First-principles data

Task: estimate the WC result for strontium scandium silver telluride (SrScAgTe3) (space group C2/m) (remark: doubtful: the gap is so narrow that the bands may be inverted).
Answer: electron effective mass 0.42 m₀

Q: What does HSE06 give for B5AlN4P2 (space group R3) (biaxially strained by -1% in the (0001) plane)?
A: The electron effective mass is 0.64 m₀.

Task: estimate the PBEsol result for strontium indium oxide (Sr3In2O6) (space group I4/mmm) (biaxially strained by -0.75% in the (001) plane).
Answer: electron effective mass 0.29 m₀

Task: estimate the HSE06+D3(BJ) result for C6H8Br4Hg2N2 (space group P-1).
Answer: electron effective mass 1.28 m₀

Task: estimate the r2SCAN result for Zn5In2Se8 (space group I-4m2).
Answer: electron effective mass 0.13 m₀

Task: estimate the HSE06 result for Sr2CaNAs (space group Imma).
Answer: electron effective mass 0.21 m₀

Q: What does r2SCAN give for SnGe6Se3Te4 (space group R3m) (biaxially strained by +1.5% in the (0001) plane) (remark: doubtful)?
A: The electron effective mass is 0.19 m₀.

Task: estimate the r2SCAN result for sodium lanthanum tantalum oxide (NaLa2TaO6) (space group P21/c) ([010]–[001] shear strain: +3%) (remark: doubtful).
Answer: electron effective mass 2.49 m₀